## sulvanite-type Cu3S4Ta, Se_S center, 1 in 16
PET-OMat-S (machine-learned potential) results
substitution energy: 0.2 eV

## GeSi2Sn (Pmm2, No. 25), Sb_Si center (next to 4 Sn), 1 in 12
r2SCAN+rVV10 results
remark: doubtful: it includes the strain energy of another functional's geometry
substitution energy: 0.5 eV

## YRu2Si2 (I4/mmm), Al substituting for Si, 1 in 10
PBEsol results
substitution energy: 1.4 eV

## Al4As3Ga4P5 (Cm, No. 8), Sn_P center (site 2 of 5), 1 in 10
PW91 results
remark: doubtful: it includes the strain energy of another functional's geometry
substitution energy: 2.3 eV

## MgO10Sn4Zn (Amm2, No. 38), Ga_Sn center (site 1 of 2), 1 in 12
r2SCAN results
remark: doubtful: it includes the strain energy of another functional's geometry
substitution energy: 1.5 eV

## MoN2Ti (P6_3/mmc, No. 194), vanadium-on-molybdenum substitution, 1 in 8
PET-MAD-S 1.6 (machine-learned potential) results
substitution energy: -1.2 eV

## SnGe7 (Pmm2), As substituting for Sn, 1 in 4
PBE results
remark: doubtful: it includes the strain energy of another functional's geometry
substitution energy: 0.2 eV

## GaSe (P-6m2), Fe substituting for Ga (site 2 of 2), 1 in 16
PBE+D2 results
remark: doubtful: it includes the strain energy of another functional's geometry
substitution energy: 2.0 eV

## F6LiP (R-3, No. 148), Ge_P center, under +3% of biaxial strain in the (0001) plane (on the ordered crystal's own axes), 1 in 4
PET-OMat-S (machine-learned potential) results
substitution energy: 3.5 eV

## K2NiF4 (I4/mmm), Mg substituting for Ni, 1 in 4
r2SCAN results
remark: doubtful: it includes the strain energy of another functional's geometry
substitution energy: -4.6 eV

## Mo2S2SeTe (P3m1), Cl substituting for Te, 1 in 4
rev-vdW-DF2 results
remark: doubtful
substitution energy: -0.5 eV

## NaCl-type AgCl, Li_Ag center, 1 in 16
PBEsol results
substitution energy: -2.8 eV